Calculated properties

## Cu2HfGa (20-23) (P63/mmc)
GGA-PBEsol results
work function Φ: 4.4 eV

## La4Co (I41/amd), (503) surface, no spin
r²SCAN+rVV10 results
work function Φ: 2.8 eV

## LaMg2P2 (10-12) (P-3m1)
GGA-PBEsol results
work function Φ: 3.5 eV

## YWN2 (Pnma), (103) surface
r²SCAN results
work function Φ: 3.8 eV

## Ti8C2N3 (C2/m), (221) surface
r²SCAN results
work function Φ: 3.6 eV

## YPd5Al2 (I4/mmm), (116) surface
r²SCAN results
work function Φ: 4.2 eV

## TcCo2In4 (112) (P4/mmm)
r²SCAN results
work function Φ: 4.4 eV

## BaMg11Au (C2/m), (041) surface
r²SCAN results
work function Φ: 3.5 eV